Computed values

IrSi64 [R-3m]
functional: r2SCAN
bulk modulus B: 97 GPa

Ag2CdGeS3Te (010) [#8]
functional: the study of adsorption in HSE06 (starting from r²SCAN+rVV10's structures)
hybrid-DFT (HSE06) adsorption energy for *O: 1.55 eV
hybrid-DFT (HSE06) adsorption energy for *S: 0.49 eV
ΔΔE_ads(O − S) from HSE06 hybrid DFT: 1.07 eV

Ag2CuSc4 [#139]
functional: r2SCAN
bulk modulus B: 82 GPa

Au2Cu [#139]
functional: r2SCAN
mean atomic volume: 15.6 Å³/atom

rock-salt HfN (100) [#225]
functional: RPBE
remark: on (100), O next to Hf, H to Hf and N
ΔE‡(H2O* dissociation, RPBE): 0.41 eV
RPBE transition-state energy for H2O dissociation: -0.03 eV

calcium-ferrite-type CaGa2O4
functional: r2SCAN
formation enthalpy: -2.44 eV per atom

Mg2Pt3Sn2 (11-20) [#160]
functional: r2SCAN
surface energy per unit area: 0.94 J m-2

Ga3ZnZr2 (20-1) [#8]
functional: r2SCAN
surface energy per unit area: 1.52 J m-2

Co4Zn (121) [#87]
functional: r2SCAN
adsorption energy of intact H2O (r²SCAN): -0.43 eV

TiPt2Cu [P4/mmm]
functional: r2SCAN
mean atomic volume: 14.3 Å³/atom

Ga2Sc3Zn [#164]
functional: r2SCAN
net spin moment: 0.00 μB per atom

Ba2SrTeO6 [R-3]
functional: the study of doping limits (r²SCAN, against HSE06's band edges)
p-type doping limit above the VBM: 1.04 eV
depth of the n-type pinning level below the bottom of the conduction band: 1.51 eV

Mg2SbN [P63/mmc]
functional: r2SCAN
mean atomic volume: 16.6 Å³/atom

Er3OS2F3 [Cc]
functional: r2SCAN
crystal density: 7.88 g/cm³
energy relative to the most stable decomposition products: 42 meV/atom

MoPd12 [#204]
functional: r2SCAN
mean atomic volume: 15.5 Å³/atom

Mg5Se4S [Immm]
functional: HSE06
net spin moment: 0.00 μB per atom

MgO4Ta2 [#58]
functional: r2SCAN
crystal density: 9.63 g/cm³
energy relative to the most stable decomposition products: 48 meV/atom
crystal binding energy relative to isolated atoms: 6.86 eV per atom

AsInSeZn [#160]
functional: HSE06's gap, shifted by Allen-Heine-Cardona theory (r²SCAN) and a learned potential's expansion (of a structure that only it relaxed)
renormalised energy gap at room temperature based on r2SCAN phonons: 0.89 eV

HfZr3O8 [P-1], (112) surface
functional: HSE06, as a correction to r²SCAN
HSE06 electron affinity: 2.57 eV
ionization energy (HSE06): 7.86 eV

Li2BaMg2Si2 [R-3m]
functional: r²SCAN+rVV10
formation enthalpy: -0.37 eV per atom

Al4BaMg8 [#139], point defect B_i
functional: r2SCAN
binding energy of a single interstitial B atom: -1.41 eV
excess volume of the cell with one added B atom over the pristine cell: 6.9 Å^3
change in the cell's net magnetic moment due to a single boron interstitial: 0.00 Bohr magnetons

Ba8O24Sb4Zr3 [#164], carriers: electrons
functional: HSE06 with spin-orbit coupling where it matters, over all directions
electron effective mass: 0.78 m_e

AlO5Ti2 [#63]
functional: r²SCANh
net spin moment: 0.00 μB per atom

AsCeNRu [#129]
functional: r²SCAN+rVV10
computed band gap: 0.00 eV